Simulation summary

| Crystal | Symmetry | System | Functional | Remark | Result |
|---|---|---|---|---|---|
| PtAg<sub>5</sub> | No. 189 | - | EAM (force field) | - | lowest zone-centre optic mode frequency (negative when imaginary) 66.50 cm^-1 |
| C24H28N2O4 | C2/c | at 1 GPa | rVV10 | - | electron effective mass 1.59 m₀ |
| ZrNbSi<sub>2</sub>Bi<sub>2</sub> | No. 99 | - | M06-SX | - | electronic density of states near the Fermi level (within about 0.2 eV) 0.201 states/eV per atom |
| Ru<sub>2</sub>CoSn | No. 216 | - | PET-OMat-S (machine-learned potential) | - | lowest zone-centre optic mode frequency (negative when imaginary) 147.5 cm^-1 |
| Zr4NO | Pmmm | - | MACE-MPA-0 (machine-learned potential) | - | energy difference ΔE with respect to the I41md ordered configuration 0.491 meV atom⁻¹ |
| V<sub>2</sub>CrRu<sub>9</sub> | No. 123 | - | r²SCAN | - | bulk modulus B<sub>0</sub> 305 GPa |
| Sc3Ir2Cd3 | P-62m | - | r²SCAN | - | bulk modulus B<sub>0</sub> 106 GPa |
| tetragonal CHN | I4mm | at 1 GPa | MACE-MPA-0+D3(BJ) (machine-learned potential) | doubtful: it relaxed to a cell whose proportions differ from the given one's by over 8% | cell volume per atom 10.2 Å^3/atom |
| Mg<sub>2</sub>PbH<sub>6</sub> | No. 162 | - | HSE | - | calculated direct gap E<sub>g</sub>,dir 2.315 eV; G<sub>VRH</sub> 22.14 GPa; Hill-averaged Young's modulus 56.55 GPa; C<sub>11</sub> 79.39 GPa; C<sub>12</sub> 30.39 GPa; C<sub>13</sub> 28.40 GPa |
| TaCr<sub>2</sub>Co<sub>5</sub> | No. 65 | - | r²SCAN | - | bulk modulus B<sub>0</sub> 267 GPa |
| 6R-TaSe<sub>2</sub> | No. 160 | +1% (0001) biaxial strain | r2SCAN+rVV10 | - | electronic density of states near the Fermi level (within about 0.2 eV) 0.613 states/eV per atom; strain energy 2.738 meV atom⁻¹; average of the two in-plane principal stresses (tension taken as positive) 1.933 GPa |
| Sc<sub>4</sub>PtNi<sub>2</sub>Al | No. 166 | - | GGA-PBEsol | - | lowest zone-centre optic mode frequency (negative when imaginary) 51.25 cm^-1 |